{"formula": "atomic F on the Ru/Si-terminated CsCl-type RuSi(110) surface", "case": "weakest-bound F at 5.5 atoms/nm² (4/cell), most stable site, others still adsorbed", "xc": "rev-vdW-DF2", "remark": "metastable, as a structure with another adatom moved lies lower", "vibrational frequency of F in the fixed host (lowest of three modes) [cm⁻¹]": 24, "vibrational frequency of F in the fixed host (middle of three modes) [cm⁻¹]": 58, "vibrational frequency of F in the fixed host (highest of three modes) [cm⁻¹]": 595}
{"formula": "interstitial F atom beneath the NiAl(100) surface with Al termination", "case": "F adlayer at 4.5 at./nm² (3 at./cell), most weakly held atom buried at its energetically preferred site 2.15–4.3 Å down, rest of the layer still on the surface", "xc": "rev-vdW-DF2", "vibrational frequency of F in the fixed host (lowest of three modes) [cm⁻¹]": 183, "vibrational frequency of F in the fixed host (middle of three modes) [cm⁻¹]": 339, "vibrational frequency of F in the fixed host (highest of three modes) [cm⁻¹]": 428}
{"formula": "the transition state for diffusion of F into the Mo(111) surface", "case": "the most weakly bound atom of an adsorbed layer of 5.8 F atoms/nm² (3 per cell), with the others left on the surface, between its most stable site on the surface and that up to 2.15 Å deep", "xc": "rev-vdW-DF2", "vibrational frequency of F in the fixed host (lower of two modes across the path) [cm⁻¹]": 239, "vibrational frequency of F in the fixed host (higher of two modes across the path) [cm⁻¹]": 481}
{"formula": "subsurface interstitial F under the Al-terminated γ-TiAl(110) surface", "case": "indices of the four-atom cell, the most weakly bound atom of an adsorbed layer of 4.4 F atoms/nm² (3 per cell), with the others left on the surface, most stable site up to 2.15 Å deep", "xc": "rev-vdW-DF2", "vibrational frequency of F in the fixed host (lowest of three modes) [cm⁻¹]": 254, "vibrational frequency of F in the fixed host (middle of three modes) [cm⁻¹]": 275, "vibrational frequency of F in the fixed host (highest of three modes) [cm⁻¹]": 435}
{"formula": "subsurface interstitial F under the Si-terminated IrSi(011) surface", "case": "axes b < a < c, the most weakly bound atom of an adsorbed layer of 5.1 F atoms/nm² (4 per cell), with the others left on the surface, most stable site up to 2.15 Å deep", "xc": "rev-vdW-DF2", "remark": "a host atom moved far off its site", "vibrational frequency of F in the fixed host (lowest of three modes) [cm⁻¹]": 134, "vibrational frequency of F in the fixed host (middle of three modes) [cm⁻¹]": 198, "vibrational frequency of F in the fixed host (highest of three modes) [cm⁻¹]": 366}
{"formula": "an extra F atom in amorphous Cu50Ta50", "case": "in one cell, at the most stable site, with nearby atoms Ta 2.11, Ta 2.15, Ta 2.24, Ta 2.57 Å away", "xc": "r2SCAN meta-GGA", "remark": "a learned potential made the glass", "vibrational frequency of F in the fixed host (lowest of three modes) [cm⁻¹]": 218, "vibrational frequency of F in the fixed host (middle of three modes) [cm⁻¹]": 343, "vibrational frequency of F in the fixed host (highest of three modes) [cm⁻¹]": 373}
{"formula": "added fluorine atom in amorphous Ta75Si25", "case": "single cell, lowest-energy site, Ta neighbors at 2.06, 2.18, 2.21 and 2.25 Å", "xc": "r2SCAN meta-GGA", "remark": "a most stable site has a host atom moved to another place, and a lower one may have been missed; a learned potential made the glass", "vibrational frequency of F in the fixed host (lowest of three modes) [cm⁻¹]": 300, "vibrational frequency of F in the fixed host (middle of three modes) [cm⁻¹]": 390, "vibrational frequency of F in the fixed host (highest of three modes) [cm⁻¹]": 503}